HNEtMe adsorbed on α-cristobalite SiO2(101) with 4.9 single silanols per nm², coverage 0.61 per nm², intact | r2SCAN+rVV10 (remark: at best metastable, as a reacted form is lower in r2SCAN+rVV10) | shortest hydrogen bond (O-H···N, from the surface's H to the acceptor) 1.43 Å | largest change in C-N bond length on adsorption 0.019 Å